1. Au<sub>3</sub>CuSn<sub>4</sub> (P-3m1, trigonal), As dopant on a Sn site (next to 3 Au and 3 Cu), on 1 of 16 sublattice sites: PET-OMat-S (machine-learned potential) substitution energy 0.68 eV
2. LuCu5 (F-43m), Pt substituting for Cu (6-fold site), 1 in 20: PBE substitution energy -1.17 eV
3. MoReS<sub>2</sub>Te<sub>2</sub> (Imm2, orthorhombic), As dopant on a S site (next to 2 Mo and 1 Re), on 1 of 8 sublattice sites: vdW-DF2 (remark: doubtful: it includes the strain energy of another functional's geometry) substitution energy 1.79 eV
4. SiC (P3m1, trigonal), P dopant on a C site (site 4 of 5), on 1 of 20 sublattice sites: r2SCAN (remark: doubtful) substitution energy 3.07 eV